Simulation summary

| crystal | system | theory | remark | intensity-weighted band center in the harmonic approximation [1/cm] |
|---|---|---|---|---|
| a-SiO₂ (4.1 OH/nm²) | band of the umbrella of CH3 bonded to N (mixed with the antisymmetric deformation of CH3 bonded to N; 4 modes per cell) at the reacting site before the step O-H* + O-Hf(C5H5)(NMe2)2* → (O)2Hf(C5H5)(NMe2)* + HNMe2 (earlier: HfCp(NMe2)3 binds at O-H and loses NMe2 as HNMe2), cell area 1.5 nm² | rev-vdW-DF2 | such values missed their lab check in r2SCAN+rVV10; one small patch, and a learned potential made the glass | 1404 |
| Si(110) with adsorbed H covering the rest of the surface | band of the bend of SiH bonded to Ge and two Si (mixed with the bend of SiH bonded to three Si; 3 modes per cell) at the reacting site before the step SiH2Cl2(g) → SiHCl2* + H* (at two bonded surface atoms (bare Ge and bare Ge)), cell area 1.3 nm² | rev-vdW-DF2 | - | 604 |
| β-Si₃N₄(10-10) with NH₂ and NH coverages of 4.5 and 4.5 nm⁻² | band of the wag of NH2 bonded to Si (mixed with the motion of the slab's own bonds; Si-N stretch of NH2 bonded to Si; 6 modes per cell), cell area 1.3 nm² | DFT (PBEsol) | such values missed their lab check in r2SCAN+rVV10; less sure, as it couples to atoms that were held | 713 |